First-principles data

| crystal | space group | case | theory | result | experiment |
|---|---|---|---|---|---|
| ordered Ba0.75Sr0.25Si2 | R32, rhombohedral | (11-20) biaxial strain, ε = -0.8% | GGA-PBEsol | c-axis lattice parameter 11.42 Å; density 4.194 g/cm³; mean NN distance 2.694 Å; minimum first-shell coordination distance d_min of Sr 3.265 Å; d_max from Sr to its first coordination shell 3.303 Å; strain perpendicular to the (11-20) plane 0.480 % | - |
| ZrSi5C6 | P3m1, trigonal | - | GFN1-xTB (tight binding) | hole effective mass mh* harmonically averaged over directions 1.250 mₑ | - |
| LiBeAs | P4/nmm | - | GGA-PBE | lattice parameter a 3.748 Å; c-axis lattice parameter 6.199 Å; density 3.466 g/cm³; mean NN distance 2.444 Å; minimum first-shell coordination distance d_min of Li 2.664 Å; d_max from Li to its first coordination shell 2.848 Å | a = 3.749, c = 6.219 Å (ZrSiS type, single crystal, X-ray diffraction), density 3.41 g/cm³ (ZrSiS type, single crystal) |
| MoNbS2Se2 | P3m1, trigonal | - | r2SCAN meta-GGA | near-Fermi-level density of states (DOS, window half-width ≈ 0.2 eV) 0.452 states/eV per atom | - |
| 4H-SiC | P63mc | started as P63mc (form 1) | GGA-PBE | computed minimum direct band gap 3.418 eV | SiC (3C, F-43m): smallest direct gap 6.0 eV (298 K) |
| MoH | P4_2/mmc, tetragonal | - | PET-OMAD-S (machine-learned potential) | wavenumber of the lowest-lying optical phonon at the Brillouin zone centre (negative if imaginary) 44.65 cm⁻¹ | - |
| FeBaCsO3 | Cmce, orthorhombic | - | PBE+U | lattice parameter a 6.031 Å; b 12.09 Å; c-axis lattice parameter 13.14 Å | - |
| ordered Cd0.5Zn0.5O | P3m1, trigonal | P = 5 GPa | PET-OMAD-S (machine-learned potential) | V/N 13.3 Å³/atom | - |